DFT results

formula, case, method, remark, Cu 2p3/2 core-electron binding energy (CEBE) from EF on a scale anchored to one measured line [eV], Cu 2p3/2 relative binding energy (substrate line set to zero) [eV]
clean Cu(111), "surface Cu atom (bonded to H and 9 Cu; level with the adsorbate-free surface's top heavy atom; one of 2 alike) beside the adsorbed product of the step SiH4 → SiH3* + H*, coverage 1.14 per nm²", PBEsol ΔSCF on r2SCAN+rVV10 geometries, "its lab check passed, but had no case like this; the product may have lower forms", 932.74, -0.07